At the RPBE ΔSCF on r2SCAN+rVV10 geometries level, a surface W atom (bonded to 10 W, and to W of the adsorbate; level with the adsorbate-free surface's top heavy atom; one of 2 alike) beside reacted WOCl4 (split into ClOW (on W) and 3 × Cl (on W)) on bare W(110) (coverage 0.88 per nm²) (remark: its lab check passed, but had no case like this; other products may be lower) shows a binding energy of the W 4f7/2 photoemission line (zero at the Fermi level, calibrated using one measured line) of 31.02 eV and a W 4f7/2 relative binding energy (substrate line set to zero) of -0.37 eV.
At the PBEsol ΔSCF on r2SCAN geometries level, a W atom (bonded to 1 H at 1.87 Å, 2 O at 2.03 to 2.08 Å and 6 W at 2.72 to 3.27 Å; bonded to the added H; in the electrode's outer plane that the polarization points away from) at interstitial H (0.9 Å outside the electrode's outer plane that the polarization points away from) in a stack of W(001)/orthorhombic Hf0.5Zr0.5O2/W(001) stack with 6.0 extra O atoms per nm² (remark: atoms' shifts narrowly missed their lab check; one small model of the interface; the stack has a lower, rebuilt form) shows a W 4f7/2 CEBE (zero at EF, scale calibrated to one measured line) of 31.52 eV, a ΔEB(W 4f) relative to the electrode-interior average without the defect of 0.47 eV, an initial-state part of ΔEB(W 4f) w.r.t. the mean EB of interior electrode sites with the defect absent of 0.59 eV and a final-state contribution to the W 4f core-level shift relative to the mean line inside the electrode without the defect of -0.12 eV.